DFT results

According to MACE-MPA-0 (machine-learned potential), V_Al⁰ (site 6 of 6) in trigonal ordered Ga₀.₂₅Al₀.₇₅As [P3m1] (64-atom supercell, elemental reference states) has a defect formation enthalpy ΔHf of 3.8 eV.

According to PET-OMat-S (machine-learned potential), the hexagonal Ti₄InC₂P (11-20) surface [P-6m2] (7.8 Å thick layer) has an E_surf of 2.1 J m⁻².

According to DFT-LDA, the orthorhombic CdHg₄SeTe₄ (010) surface [Imm2] (9.1 Å thick layer) has a valence band maximum below the vacuum level of 5.2 eV.

At the HSEsol level, the rhombohedral Cd₂Hg₂STe₃ (11-20) surface [R3m] (11.2 Å thick layer) shows a valence band maximum below the vacuum level of 5.7 eV.

According to r2SCAN meta-GGA, Ag_Si⁰ in hexagonal SrAgSi (strontium silver silicide) [P6₃/mmc] (24-atom supercell, elemental reference states) has a defect formation enthalpy ΔHf of 0.3 eV.

According to N12-SX, MgCuP [F-43m] has a calculated smallest valence-to-conduction band gap at the same k-point of 1.824 eV and a mh* (harmonic average over directions) of 0.277 mₑ.

At the BEEF-vdW level, the cubic intermetallic ScIrCoGa (110) surface [F-43m] (6.4 Å thick layer) shows a WF of 4.2 eV.

At the DFT (PBEsol) level, the (0001) surface of TiZn6 [R-3m] (6.9 Å film) shows an E_surf of 1.2 J m⁻².

At the rVV10 level, a two-dimensional structure of orthorhombic plutonium triiodide (PuI₃) [Cmcm] (number of layers: 2) (remark: doubtful) shows a DOS near EF (about ±0.2 eV) of 1.375 states/eV per atom and a spin polarization P close to the Fermi level of 100 %.

At the HSE12 level, monoclinic CsHgBrICl [P2₁/m] (remark: doubtful: it includes the strain energy of another functional's geometry) shows an energy relative to the composition-weighted average of CsHgBrI₂ and CsHgBrCl₂ in their P21/m forms of 0.432 meV per atom.

According to SevenNet-l3i5 (machine-learned potential), a neutral S vacancy in Pu2O2S [P-3m1] (30-atom cell, from the pure elements) has a defect formation enthalpy ΔHf of 3.3 eV.

At the N12 level, monoclinic UPb₂TeO₈ [P2₁/c] shows a calculated widest band gap in the vicinity of the Fermi level of 1.652 eV and a calculated HOMO-LUMO gap of 1.652 eV.

According to PET-OMat-S (machine-learned potential), Fe_W in δ-tungsten carbide (1 of 18 replaced) has a substitution energy E_sub of 1.8 eV.

According to PET-OMat-S+D3(BJ) (machine-learned potential), trigonal ScSiTe₃ [P-31m] has an E_form of -0.7 eV atom⁻¹.

At the PET-MAD-S 1.6 (machine-learned potential) level, the trigonal lithium hexafluorozirconate (11-20) surface (10.0 Å thick layer) shows an E_surf of 0.7 J m⁻².

At the HSE06 hybrid DFT level, the corundum-type vanadium trioxide (11-20) surface [R-3c] (7.2 Å thick layer) (remark: doubtful: the result may owe much to the strain of another method's geometry) shows a largest local spin magnetic moment μ_spin of 1.733 Bohr magnetons.